Calculated properties

compound  case  theory  remark  Hf 4f7/2 binding energy (referenced to the vacuum level of the adsorbate-free surface, calibrated to one measured line) [eV]
pristine monoclinic HfO2(001)  surface Hf atom (bonded to 5 O, and to Cl of the adsorbate; 0.9 Å below the adsorbate-free surface's top heavy atom; one of 2 alike) beside intact adsorbed SiCl4, 0.95 nm⁻² coverage  PBEsol ΔSCF on r2SCAN+rVV10 geometries  its lab check passed, but had no case like this; the surface is metastable, as it has a lower form; its calibration, in a metal, may not carry over; at best metastable, as a reacted form is lower; less sure for a transition metal in a compound  21.88